Task: estimate the r2SCAN+rVV10 result for Bi₅CuS₈ (C2).
Answer: net magnetic moment μ 0.0 μB/atom

Q: What does r2SCANh give for Sr₁₅In₁₆GeO₄₀ (P1)?
A: The net magnetic moment μ is 0.0 μB/atom.

Q: What does r2SCAN+rVV10 give for Sc₄CS₂ (Cmmm)?
A: The elongation of the Wulff shape is 1.14, the equilibrium crystal shape (ECS) flatness is 1.037, the Wulff area ratio A_{hkl}/A_total for the dominant form is 65 %, the average surface energy γ_avg of the Wulff particle is 1.06 J/m2, the formation energy ΔEf for a 5 nm crystallite is -1.336 eV per atom and the equilibrium morphology sphericity is 0.83.

Task: estimate the G0W0 from r2SCAN (with r2SCAN's spin-orbit coupling added) result for tungsten trioxide (WO₃) (P4/nmm).
Answer: calculated minimum direct band gap (G0W0+SOC) 1.70 eV and lowest direct bandgap relative to the fundamental bandgap (one-shot GW with spin-orbit interaction) 0.02 eV

Task: estimate the r2SCAN+rVV10 result for MoAl₃₁Bi₁₆Sb₁₆ (C2).
Answer: bulk modulus K 51 GPa

Task: estimate the r2SCAN+rVV10 result for the (111) facet of ordered AgTe₀.₅Se₁.₅ (Cc).
Answer: surface energy 0.5 J/m2

Q: What does DFT (r2SCAN) give for LiPd₃Si₂ (Imm2)?
A: The bulk modulus K is 122 GPa.

Task: estimate the r2SCAN+D4 result for BiSc₃S₆ (P2₁/m).
Answer: net magnetic moment μ 0.0 μB/atom

Q: What does DFT-PBEsol give for La₃Mg₇Ir₄ (C2/m)?
A: The mass density is 7.63 g/cm^3, the decomposition energy (negative if stable) is 41 meV per atom and the density of states at the Fermi energy is 0.42 per eV per atom.

Task: estimate the hybrid DFT (HSE06) result for Ni₂V₄O₉ (P-3c1).
Answer: calculated direct gap Eg^dir 0.62 eV

Q: What does hybrid DFT (HSE06) give for LaCu₇O₁₂ (Im-3)?
A: The average volume per atom is 10 Å³/atom.

Task: estimate the DFT (r2SCAN) result for a Cl interstitial (Clᵢ) in Y₂Ir₂Si (C2/c).
Answer: binding energy of a single interstitial Cl atom -0.14 eV, volume change on inserting one Cl atom 20.7 Å^3 and change in total magnetic moment of the cell on adding one Cl atom 0.00 Bohr magnetons